Simulation summary

Q: What does r2SCAN+D3(BJ) give for Pt2S3Te [P3m1] (+3% biaxial strain in the (0001) plane, other dimensions held) (remark: without LO-TO splitting)?
A: The top zone-centre optical mode is 316 cm⁻¹.

Task: estimate the DFT-r2SCAN result for In2AlN3 [P-3m1] (at 3 GPa) (remark: without LO-TO splitting).
Answer: top zone-centre optical mode 643 cm⁻¹

Q: What does DFT-HSE06 give for SrLa2S2F4 [I4/mmm] (-1% biaxial strain in the (001) plane) (remark: without LO-TO splitting)?
A: The top zone-centre optical mode is 382 cm⁻¹.

Task: estimate the MACE-MPA-0 (machine-learned potential) result for Mg4SSe3 [R3m] (remark: without LO-TO splitting).
Answer: top zone-centre optical mode 362 cm⁻¹

Q: What does rVV10 give for MoCl6 [P-31m] (at 2 GPa) (remark: without LO-TO splitting)?
A: The top zone-centre optical mode is 377 cm⁻¹.

Q: What does DFT-r2SCAN give for In2Ga3AsP4 [Imm2] (remark: without LO-TO splitting)?
A: The top zone-centre optical mode is 364 cm⁻¹.

Task: estimate the rVV10 result for Sn3Se4TeS [Cm] (on the lattice of Pt3Se4TeS) (remark: without LO-TO splitting).
Answer: top zone-centre optical mode 268 cm⁻¹

Q: What does DFT-PBEsol give for Mg2Zn3O5 [R3m] (remark: without LO-TO splitting)?
A: The top zone-centre optical mode is 631 cm⁻¹.

Q: What does DFT-PBEsol give for RbCdInI6 [P312] (remark: without LO-TO splitting)?
A: The top zone-centre optical mode is 148 cm⁻¹.

Task: estimate the DFT-HSE06 result for D022 VAl3 (-1.6% uniaxial strain along [100]) (remark: without LO-TO splitting).
Answer: top zone-centre optical mode 408 cm⁻¹

Q: What does HISS give for MnFe5 [F-43m] (at 5 GPa) (remark: doubtful: the run may have ended in a false, metastable or unconverged electronic or spin state; without LO-TO splitting)?
A: The top zone-centre optical mode is 378 cm⁻¹.

Task: estimate the DFT-r2SCAN result for Ga4AlP4As [Imm2] (-0.8% biaxial strain in the (010) plane) (remark: without LO-TO splitting).
Answer: top zone-centre optical mode 461 cm⁻¹